Simulation summary

CaCdF₄ (space group I4₁/amd) / r2SCAN / crystallographic density Dx: 4.78 g/cm^3 / ΔE vs. competing phases: 2 meV per atom / cohesive energy of the solid: 4.48 eV atom⁻¹
AgAuSiSe₃ (space group Cc), temperature: 600, bands: hse06, carriers: electrons, doping: 19 / AMSET without the carriers' screening of phonons (r2SCAN's bands fitted to HSE06's, with spin-orbit coupling) / AMSET thermopower at n = 10¹⁹ cm⁻³ and T = 600 K: -390 μV K⁻¹ / peak n-type thermoelectric power factor S²σ at 600 K from AMSET: 12.1 μW/(cm K²) / peak n-type thermoelectric power factor S²σ at 600 K along the most favorable axis, from AMSET: 19.2 μW/(cm K²) / best-to-worst-axis S²σ ratio at 600 K from AMSET, at the electron concentration that maximizes the best-axis S²σ: 2.4 / maximum n-type thermoelectric figure of merit at 600 K for an assumed κL: 0.53
BeSi2O5 (space group Ccc2) / HSE06 / calculated bandgap: 7.65 eV
TiNbO4 (space group I41md) / r2SCAN / enthalpy of formation: -3.04 eV atom⁻¹
Sr₄IrIn (space group C2/c) / r2SCAN / crystallographic density Dx: 5.17 g/cm^3 / ΔE vs. competing phases: 40 meV per atom / cohesive energy of the solid: 3.10 eV atom⁻¹ / DOS at EF: 0.41 per eV per atom
Tl₂PdAs₂Se₅(1 0 0) (space group C2/c) / r2SCAN+rVV10 / IP: 4.62 eV
MgAl₂Ti₃O₁₀ (space group Amm2) / r2SCAN / crystallographic density Dx: 3.68 g/cm^3 / ΔE vs. competing phases: 21 meV per atom / cohesive energy of the solid: 6.48 eV atom⁻¹
Ba2MgTaO6 (space group Fm-3m) / r2SCAN+rVV10 / ωp (E ∥ a): 1.84 eV / plasma energy along the b direction: 1.84 eV / plasma frequency for light polarized along c: 1.84 eV / intraband plasma frequency maximised over crystal directions: 1.84 eV
PtGe2P2 (space group P21/c) / r2SCAN / cell volume per atom: 17.7 Å3/atom
beta-sulfur(VI) oxide, element: S, hole: whole / r2SCAN / E(first peak) − E(first inflection): 0.6 eV
TiMo₄N₃ (space group P2₁/m) / linear response in PBEsol / electron-phonon coupling parameter λel-ph: 0.86
MgPdF₆ (space group R3̄) / Meep, on r2SCAN with the gap of HSE06 / extinction ratio of the wire grid at 193 nm: 28.7 dB / WGP transmittance at 193 nm: 31 %
K4Ga13GeSb4P5 (space group I-4), no spin / r2SCAN / calculated direct band gap: 1.19 eV
Sr₂PtCuSb₂ (space group P6̄m2) / r2SCAN+rVV10 / crystallographic density Dx: 7.11 g/cm^3 / ΔE vs. competing phases: 5 meV per atom / cohesive energy of the solid: 4.23 eV atom⁻¹ / DOS at EF: 0.32 per eV per atom
CoNiBe₆ (space group Fm3̄m) / r2SCAN / cell volume per atom: 8.4 Å3/atom
LiMn₂Te₃ (space group P6₃22), double counting: fixed, bands: r2scan, kelvin: 600, wavelength: 5000 / r2SCAN+DMFT at 600 K with no U on the anions and a fixed double counting, paramagnetic, from the conductivity under 0.5 eV / effective plasma frequency ωp from the DMFT optical spectral weight below 0.5 eV: 2.76 eV
NiPS (space group Pbcn), temperature: 300, mass of: Ni, mass: 106.4 / Boltzmann equation in r2SCAN+rVV10, with Ni's mass set to 106.4 / share of κ_lat due to interband phonon tunnelling at 300 K (r2SCAN, Boltzmann equation, mass substitution on one element): 0.64 % / four-phonon contribution to the total scattering rate of heat-carrying phonons at 300 K with one element's mass modified (BTE, r2SCAN): 5.6 % / mean free path above which phonons carry half of the heat at 300 K (Boltzmann transport equation, r²SCAN, altered mass for one element): 100.0 nm / κL along a at 300 K (BTE, r2SCAN, one element's mass modified): 1.35 W m-1 K-1 / r2SCAN lattice thermal conductivity κ_lat in the b direction at 300 K from the Boltzmann transport equation with one element's mass altered: 23.52 W m-1 K-1 / phonon thermal conductivity in the c direction at 300 K from the BTE with r2SCAN force constants and one element assigned a different mass: 27.01 W m-1 K-1
InGa₂N₃ (space group Cc) / G0W0 with spin-orbit coupling / calculated bandgap: 1.99 eV
α-plumbous oxide (space group P4/nmm) / HSE06 with spin-orbit coupling / calculated bandgap: 1.91 eV; vs observed: band gap = 1.9 eV (litharge (α, tetragonal))
Na₃V₅O₁₄ (space group P1̄) / r2SCAN+rVV10 / shear modulus μ: 12 GPa / modulus of elasticity: 33 GPa
SrTb2S4 (space group Pnma) / r2SCAN+rVV10 / compression modulus: 60 GPa
AlCrO3 (space group R3c), temperature: 300 / r2SCAN+U (remark: without scattering by spins) / r2SCAN+U Boltzmann-transport lattice thermal conductivity κl along the highest-κ direction at 300 K: 35.57 W m-1 K-1 / κl,avg (300 K, isotopically pure, BTE, r²SCAN+U): 33.33 W m-1 K-1 / κL along a at 300 K (BTE, r2SCAN+U): 31.87 W m-1 K-1 / lattice thermal conductivity along the b axis at 300 K (BTE, r2SCAN+U): 31.87 W m-1 K-1 / κph ∥ c (300 K, BTE, r2SCAN with Hubbard U): 35.57 W m-1 K-1
hafnium oxysulfide (space group P4/nmm) / HSE06 (remark: with spin-orbit coupling) / ΔE vs. competing phases: 51 meV per atom
alpha-sodium aluminum dioxide / r2SCAN / enthalpy of formation: -2.81 eV atom⁻¹; vs observed: NaAlO2 (Pna21): formation enthalpy = -1133 kJ/mol (298 K)